Ti(0001)/trigonal Pr2O3(0001) stack by r2SCAN+rVV10 (remark: this method failed a lab check: work of separation) → work of separation W_sep 2.33 J m-2
film of Ge2Sb2Te5(0001) on GaSe(0001) [P63/mmc] by r2SCAN+rVV10 with HSE06 band edges → valence band step from the substrate to the film 0.74 eV, conduction band step from the substrate to the film -0.72 eV